DFT results

* Mg2TiCl6 [P-31m], temperature: 300, grain: 20: r2SCAN+U+rVV10 share of the heat-carrying phonons' scattering that is by four-phonon collisions at 300 K by the Boltzmann equation in r2SCAN+U 7.4 %, free path beyond which half of the heat is carried at 300 K by the Boltzmann equation in r2SCAN+U 21.0 nm